Formula	Symmetry	Case	Theory	Result
Li$_{3}$NbO$_{4}$	Pmn2$_{1}$	gap: G0W0	the Bethe-Salpeter equation (on r2SCAN's bands)	BSE-calculated electron–hole binding energy of the lowest-lying spin-singlet exciton 2.471 eV; energy of the first bright exciton relative to the lowest singlet exciton 156 meV; offset above S$_{1}$ of the lowest singlet exciton that is not optically dark 40 meV; total oscillator strength of the lowest bright exciton 0.17 per nm³; oscillator strength of the first bright exciton along its strongest polarization direction 0.5 per nm³; ΔE$_{ST}$ 442.9 meV
RbKNa$_{2}$Br$_{4}$	R$\bar{3}$m	-	the Bethe-Salpeter equation (on r2SCAN's bands)	BSE-calculated electron–hole binding energy of the lowest-lying spin-singlet exciton 0.755 eV; energy of the first bright exciton relative to the lowest singlet exciton 0.000 meV; total oscillator strength of the lowest bright exciton 2.56 per nm³; oscillator strength of the first bright exciton along its strongest polarization direction 7.7 per nm³; ΔE$_{ST}$ 121.4 meV